Relaxed structures from a DFT study of these cases:
- Pt on Si's site in CoSi2 (Fm-3m)
- Pt on Co's site in CoSi2 (Fm-3m)
- an added Pt atom in CoSi2 (Fm-3m)
- Pt on Co's site near Co on Si's site in CoSi2 (Fm-3m)

They can include metastable forms and reference structures, such as a clean host or a free molecule. Learned potentials proposed many of the starting structures, and made any amorphous part.

A periodic cell (Co64PtSi128), relaxed in r2SCAN:
193
Lattice="0 10.632 10.632 10.632 0 10.632 10.632 10.632 0" pbc="T T T"
Pt 2.658 2.658 0.035
Co 7.974 7.974 0.004
Si 6.656 6.656 1.335
Si 9.292 9.292 1.335
Si 1.189 1.189 1.362
Si 4.127 4.127 1.362
Co 2.658 0.065 2.679
Co 0.065 2.658 2.679
Co 2.658 2.658 2.68
Co 5.251 2.658 2.679
Co 2.658 5.251 2.679
Si 6.648 3.989 3.991
Si 3.989 6.648 3.991
Si 6.65 6.65 3.985
Si 9.302 6.646 3.981
Si 6.646 9.302 3.981
Si 9.298 9.298 3.985
Si 11.959 9.3 3.991
Si 9.3 11.959 3.991
Si 4.052 1.264 4.068
Si 1.264 4.052 4.068
Si 4.052 4.052 4.068
Si 11.896 11.896 4.068
Co 2.658 2.658 5.249
Co 5.342 5.342 5.344
Co 10.629 5.319 5.311
Co 7.974 7.974 5.311
Co 5.319 10.629 5.311
Co 10.606 10.606 5.344
Si 3.985 3.985 6.648
Si 9.293 3.989 6.634
Si 9.303 6.645 6.643
Si 11.959 6.655 6.634
Si 3.989 9.293 6.634
Si 6.645 9.303 6.643
Si 6.655 11.959 6.634
Si 11.963 11.963 6.648
Si 14.617 11.963 6.648
Si 11.963 14.617 6.648
Si 6.649 1.332 6.651
Si 6.649 3.984 6.651
Si 1.332 6.649 6.651
Si 3.984 6.649 6.651
Si 6.66 6.66 6.658
Si 9.288 9.288 6.658
Si 11.964 9.299 6.651
Si 14.616 9.299 6.651
Si 9.299 11.964 6.651
Si 9.299 14.616 6.651
Co 7.971 0.001 7.973
Co 7.971 5.315 7.973
Co 0.001 7.971 7.973
Co 5.315 7.971 7.973
Co 10.633 7.977 7.973
Co 15.947 7.977 7.973
Co 7.977 10.633 7.973
Co 13.29 10.641 7.97
Co 10.641 13.29 7.97
Co 15.939 13.29 7.97
Co 7.977 15.947 7.973
Co 13.29 15.939 7.97
Si 11.877 4.071 9.212
Si 4.071 11.877 9.212
Si 9.284 1.331 9.296
Si 6.641 3.983 9.303
Si 9.284 3.985 9.296
Si 3.983 6.641 9.303
Si 6.643 6.643 9.306
Si 9.284 6.664 9.287
Si 11.963 6.664 9.296
Si 14.617 6.664 9.296
Si 1.331 9.284 9.296
Si 3.985 9.284 9.296
Si 6.664 9.284 9.287
Si 9.305 9.305 9.306
Si 11.965 9.307 9.303
Si 14.615 9.307 9.303
Si 17.275 9.305 9.306
Si 6.664 11.963 9.296
Si 9.307 11.965 9.303
Si 11.961 11.961 9.308
Si 14.619 11.961 9.308
Si 17.273 11.965 9.303
Si 6.664 14.617 9.296
Si 9.307 14.615 9.303
Si 11.961 14.619 9.308
Si 14.619 14.619 9.308
Si 9.305 17.275 9.306
Si 11.965 17.273 9.303
Co 5.316 5.316 10.631
Co 10.599 5.349 10.61
Co 7.974 7.974 10.636
Co 13.29 7.971 10.641
Co 5.349 10.599 10.61
Co 10.632 10.632 10.631
Co 15.948 10.632 10.631
Co 7.971 13.29 10.641
Co 13.29 13.29 10.632
Co 18.609 13.29 10.641
Co 10.632 15.948 10.631
Co 13.29 18.609 10.641
Si 9.289 3.983 11.965
Si 11.821 4.127 11.994
Si 6.644 6.644 11.965
Si 9.292 6.656 11.967
Si 11.965 6.659 11.965
Si 14.615 6.659 11.965
Si 3.983 9.289 11.965
Si 6.656 9.292 11.967
Si 9.304 9.304 11.965
Si 11.96 9.311 11.961
Si 14.62 9.311 11.961
Si 17.275 9.304 11.965
Si 4.127 11.821 11.994
Si 6.659 11.965 11.965
Si 9.311 11.96 11.961
Si 11.961 11.961 11.96
Si 14.619 11.961 11.96
Si 17.269 11.96 11.961
Si 19.92 11.965 11.965
Si 6.659 14.615 11.965
Si 9.311 14.62 11.961
Si 11.961 14.619 11.96
Si 14.619 14.619 11.96
Si 17.269 14.62 11.961
Si 9.304 17.275 11.965
Si 11.96 17.269 11.961
Si 14.62 17.269 11.961
Si 11.965 19.92 11.965
Co 10.64 7.971 13.291
Co 15.94 7.971 13.291
Co 7.971 10.64 13.291
Co 13.29 10.633 13.289
Co 18.609 10.64 13.291
Co 10.633 13.29 13.289
Co 15.947 13.29 13.289
Co 7.971 15.94 13.291
Co 13.29 15.947 13.289
Co 18.609 15.94 13.291
Co 10.64 18.609 13.291
Co 15.94 18.609 13.291
Si 9.298 6.65 14.617
Si 11.959 6.648 14.623
Si 6.65 9.298 14.617
Si 9.302 9.302 14.613
Si 11.962 9.307 14.617
Si 14.618 9.307 14.617
Si 6.648 11.959 14.623
Si 9.307 11.962 14.617
Si 11.959 11.959 14.615
Si 14.62 11.959 14.615
Si 17.273 11.962 14.617
Si 9.307 14.618 14.617
Si 11.959 14.62 14.615
Si 14.62 14.62 14.615
Si 17.273 14.618 14.617
Si 19.932 14.621 14.623
Si 11.962 17.273 14.617
Si 14.618 17.273 14.617
Si 17.278 17.278 14.613
Si 14.621 19.932 14.623
Co 7.974 7.974 15.943
Co 13.29 7.967 15.937
Co 10.629 10.629 15.943
Co 7.967 13.29 15.937
Co 13.29 13.29 15.945
Co 18.613 13.29 15.937
Co 15.951 15.951 15.943
Co 13.29 18.613 15.937
Co 21.238 15.974 15.975
Co 15.974 21.238 15.975
Si 9.303 9.303 17.275
Si 11.959 9.293 17.266
Si 9.293 11.959 17.266
Si 11.959 11.959 17.256
Si 14.621 11.959 17.256
Si 11.959 14.621 17.256
Si 14.621 14.621 17.256
Si 17.287 14.621 17.266
Si 14.621 17.287 17.266
Si 17.277 17.277 17.275
Si 19.92 17.292 17.29
Si 17.292 19.92 17.29
Co 13.29 10.619 18.587
Co 10.619 13.29 18.587
Co 15.961 13.29 18.587
Co 13.29 15.961 18.587
Si 11.877 11.877 19.844
Si 14.703 14.703 19.844
Si 17.296 17.296 19.919
Si 19.916 19.916 19.919
Co 15.981 15.981 21.242
Co 21.231 21.231 21.242

A periodic cell (Co64PtSi127, net moment 2.3 μB), relaxed in r2SCAN:
192
Lattice="0 10.632 10.632 10.632 0 10.632 10.632 10.632 0" pbc="T T T"
Co 2.661 2.661 0.017
Co 5.313 5.313 -0.002
Co 7.958 7.958 -0.001
Si 4.002 4.002 1.337
Si 6.636 6.636 1.332
Co 1.405 1.405 1.405
Si 9.212 9.212 1.413
Co 2.661 0.017 2.661
Co 0.017 2.661 2.661
Co 5.324 2.664 2.664
Co 2.664 5.324 2.664
Co 7.974 5.314 2.659
Co 5.314 7.974 2.659
Co 10.631 7.957 2.679
Co 7.957 10.631 2.679
Si 4.002 1.337 4.002
Si 1.337 4.002 4.002
Si 3.992 3.992 3.992
Si 6.648 3.992 3.992
Si 3.992 6.648 3.992
Si 6.646 6.646 3.985
Si 9.296 6.636 3.998
Si 6.636 9.296 3.998
Si 9.3 9.3 4.006
Si 11.963 9.299 4.008
Si 9.299 11.963 4.008
Si 11.964 11.964 4.021
Co 5.313 -0.002 5.313
Co 2.664 2.664 5.324
Co 7.974 2.659 5.314
Co -0.002 5.313 5.313
Co 5.319 5.319 5.319
Co 10.635 5.317 5.317
Co 2.659 7.974 5.314
Co 7.971 7.971 5.323
Co 13.294 7.976 5.316
Co 5.317 10.635 5.317
Co 10.63 10.63 5.322
Co 7.976 13.294 5.316
Si 6.636 1.332 6.636
Si 3.992 3.992 6.648
Si 6.646 3.985 6.646
Si 9.296 3.998 6.636
Si 1.332 6.636 6.636
Si 3.985 6.646 6.646
Si 6.645 6.645 6.645
Si 9.309 6.647 6.647
Si 11.965 6.647 6.647
Si 3.998 9.296 6.636
Si 6.647 9.309 6.647
Si 14.617 9.307 6.646
Si 6.647 11.965 6.647
Si 14.62 11.96 6.649
Si 9.307 14.617 6.646
Si 11.96 14.62 6.649
Si 9.301 9.301 6.652
Si 11.963 9.302 6.651
Si 9.302 11.963 6.651
Si 11.963 11.963 6.65
Co 7.958 -0.001 7.958
Co 5.314 2.659 7.974
Co 10.631 2.679 7.957
Co 2.659 5.314 7.974
Co 7.971 5.323 7.971
Co 13.294 5.316 7.976
Co -0.001 7.958 7.958
Co 5.323 7.971 7.971
Co 10.635 7.976 7.976
Co 15.944 7.973 7.973
Co 2.679 10.631 7.957
Co 7.976 10.635 7.976
Co 13.289 10.633 7.975
Co 5.316 13.294 7.976
Co 10.633 13.289 7.975
Co 7.973 15.944 7.973
Si 9.212 1.413 9.212
Si 1.413 9.212 9.212
Si 6.636 3.998 9.296
Si 9.3 4.006 9.3
Si 11.963 4.008 9.299
Si 3.998 6.636 9.296
Si 6.647 6.647 9.309
Si 14.617 6.646 9.307
Si 9.301 6.652 9.301
Si 11.963 6.651 9.302
Si 4.006 9.3 9.3
Si 6.652 9.301 9.301
Si 9.304 9.304 9.304
Si 11.962 9.304 9.304
Si 14.616 9.303 9.303
Si 17.263 9.304 9.304
Si 4.008 11.963 9.299
Si 6.651 11.963 9.302
Si 9.304 11.962 9.304
Si 11.961 11.961 9.305
Si 14.616 11.962 9.303
Si 17.261 11.963 9.302
Si 6.646 14.617 9.307
Si 9.303 14.616 9.303
Si 11.962 14.616 9.303
Si 14.62 14.62 9.305
Si 9.304 17.263 9.304
Si 11.963 17.261 9.302
Co 7.957 2.679 10.631
Co 5.317 5.317 10.635
Co 10.63 5.322 10.63
Co 2.679 7.957 10.631
Co 7.976 7.976 10.635
Co 13.289 7.975 10.633
Co 5.322 10.63 10.63
Co 10.633 10.633 10.633
Co 15.947 10.633 10.633
Co 7.975 13.289 10.633
Co 13.291 13.291 10.632
Co 10.633 15.947 10.633
Si 9.299 4.008 11.963
Si 11.964 4.021 11.964
Si 6.647 6.647 11.965
Si 14.62 6.649 11.96
Si 9.302 6.651 11.963
Si 11.963 6.65 11.963
Si 4.008 9.299 11.963
Si 6.651 9.302 11.963
Si 9.304 9.304 11.962
Si 11.961 9.305 11.961
Si 14.616 9.303 11.962
Si 17.261 9.302 11.963
Si 4.021 11.964 11.964
Si 6.65 11.963 11.963
Si 9.305 11.961 11.961
Si 11.961 11.961 11.961
Si 14.615 11.962 11.962
Si 17.263 11.963 11.963
Si 19.841 12.041 12.041
Si 6.649 14.62 11.96
Si 9.303 14.616 11.962
Si 11.962 14.615 11.962
Si 14.619 14.619 11.961
Si 17.268 14.629 11.968
Si 9.302 17.261 11.963
Si 11.963 17.263 11.963
Si 14.629 17.268 11.968
Si 12.041 19.841 12.041
Co 7.976 5.316 13.294
Co 5.316 7.976 13.294
Co 10.633 7.975 13.289
Co 7.975 10.633 13.289
Co 13.291 10.632 13.291
Co 10.632 13.291 13.291
Co 15.945 13.292 13.292
Co 13.292 15.945 13.292
Si 9.307 6.646 14.617
Si 11.96 6.649 14.62
Si 6.646 9.307 14.617
Si 9.303 9.303 14.616
Si 11.962 9.303 14.616
Si 14.62 9.305 14.62
Si 6.649 11.96 14.62
Si 9.303 11.962 14.616
Si 11.962 11.962 14.615
Si 14.619 11.961 14.619
Si 17.268 11.968 14.629
Si 9.305 14.62 14.62
Si 11.961 14.619 14.619
Si 14.621 14.621 14.621
Si 17.278 14.618 14.618
Si 19.942 14.615 14.615
Si 11.968 17.268 14.629
Si 14.618 17.278 14.618
Si 17.277 17.277 14.62
Si 14.615 19.942 14.615
Co 7.973 7.973 15.944
Co 10.633 10.633 15.947
Co 13.292 13.292 15.945
Co 15.948 15.948 15.948
Si 9.304 9.304 17.263
Si 11.963 9.302 17.261
Si 9.302 11.963 17.261
Si 11.963 11.963 17.263
Si 14.629 11.968 17.268
Si 11.968 14.629 17.268
Si 14.618 14.618 17.278
Si 17.277 14.62 17.277
Si 14.62 17.277 17.277
Si 17.278 17.278 17.278
Si 19.929 17.268 17.268
Si 17.268 19.929 17.268
Si 12.041 12.041 19.841
Si 14.615 14.615 19.942
Si 17.268 17.268 19.929
Si 19.858 19.858 19.858
Pt 21.258 21.258 21.258
